Calculated properties

* InAlP2 (Cm): PBEsol+D3(BJ) (remark: doubtful) effective mass of electrons 0.22 m₀
* Mg₆TeSeO₁₂ (R3̄): rSCAN effective mass of electrons 0.54 m₀
* Ga₂TeSe (Cm), 2D form, 2 layers: PBE+D3(BJ) effective mass of electrons 0.26 m₀
* KLaTi₂O₆ (I4̄2m): DFT-LDA effective mass of electrons 0.92 m₀